Computed values

When a Si dangling bond (backed by two Si and one Ge, a centre of the Pb family) near the interface of SiO2 on Si0.5Ge0.5(001) strained to Si (0.9 Å into the Si0.5Ge0.5 from interface 1, total charge 0, reaction: Si-H + H2O → Si-OH + H2) is calculated with DFT-HSE06 (remark: one path at one site in one model; the reactants have a lower arrangement; not checked against measurements), the energy of the initial state relative to the neutral passivated site alone and H2O in the gas is 0.22 eV.